First-principles data

With rev-vdW-DF2, we obtain for the calcium tin iodide CaSnI4 in C2/m, No. 12 an incompressibility of 14 GPa.

Calculations on the silver barium arsenide Ag4BaAs2 in R-3m, No. 166 with SevenNet-l3i5 (machine-learned potential) yield an incompressibility of 53 GPa.

With N12, we obtain for VCuIn2 intermetallic in P4/mmm, No. 123 an incompressibility of 110 GPa.

With hybrid DFT (HSE06), we obtain for TaPd6Sb in P4/mmm an incompressibility of 182 GPa.